TiTe2 (Fd-3m) was studied in r2SCAN+rVV10, where its DOS near E_F (about ±0.4 eV) equals 0.443 states/eV per atom.

Within HSEsol+SOC, Y4HfZrN6 (C2/m) (-1.2% biaxial strain in the (001) plane) is found to have a calculated E_gap of 0.00 eV.

MgCd5S6 (#8) (ε_biax = -3.6% in the (010) plane, all other strains zero) was studied in DD-RSH-CAM, where its calculated E_gap equals 3.19 eV.

Within DFT (LDA), MnFe2Pd3 (#123) (keeping the MnFe2Co3 lattice) is found to have a magnetic moment of 1.52 μB/atom.